DFT results

monoclinic Mn2AlGe2 (C2/m), no spin by r²SCAN => mean atomic volume 13.9 Å³/atom
Ca3HfO5 (Pmma), no spin by r²SCAN => mean atomic volume 14.8 Å³/atom
monoclinic BaLaSbO5 (P21/c), no spin by r²SCAN => mean atomic volume 14.7 Å³/atom
Ga5Si (C2/m) by r²SCAN => mean atomic volume 18.9 Å³/atom
orthorhombic FeNi2Si3 (Pnma) by r²SCAN => mean atomic volume 11.8 Å³/atom
cubic MnSb2 (Pa-3) by r²SCAN => mean atomic volume 24.3 Å³/atom
InSbTe (R-3m) by r2SCAN+rVV10 => mean atomic volume 35.1 Å³/atom
SrRu2Te5 (P21/c) by r²SCAN => mean atomic volume 27.1 Å³/atom